First-principles data

harmonic transition-state theory on optB88-vdW//rev-vdW-DF2 gives H transfer from adsorbed cyclo[CH₂CH₂CH₂CHCHCH] to the Mo(321) surface to form adsorbed chd (chd: 1,3-cyclohexadiene) (remark: the same calculation in rev-vdW-DF2 missed its lab check on barriers) a log10(kf/s⁻¹) at 200 °C of 9.3, a log10(kf/s⁻¹) at 300 °C of 10.0, a log10(kf/s⁻¹) at 400 °C of 10.5 and a 300 °C reverse rate constant per site at unit coverages, log10(k/s⁻¹) of 4.4.
harmonic transition-state theory on optB88-vdW//rev-vdW-DF2 gives the reaction RuO3(OH)* + H* → RuO3* + H2O* on Ru(0001) (remark: the same calculation in rev-vdW-DF2 missed its lab check on barriers; a lower path, on which other bonds change too, may exist) a log10 of the forward rate coefficient in s⁻¹ per surface site at 200 °C, for unit coverages of the reactants of -1.6, a log10 of the forward rate coefficient in s⁻¹ per surface site at 300 °C, for unit coverages of the reactants of 1.2, a log10 of the forward rate coefficient in s⁻¹ per surface site at 400 °C, for unit coverages of the reactants of 3.2 and a 300 °C reverse rate constant per site at unit coverages, log10(k/s⁻¹) of 1.3.